Computed values

PBEsol gives Pd5CuSn6 (space group P-3m1) (on the lattice of Au5CuSn6) a mean distance to the nearest neighbour of 2.754 Å and a mean distance from the Pd site to its 8 nearest neighbours of 2.807 Å.

rev-vdW-DF2 predicts that V2WMoS8 (space group P-6m2) has a volume of 17.5 Å³ per atom.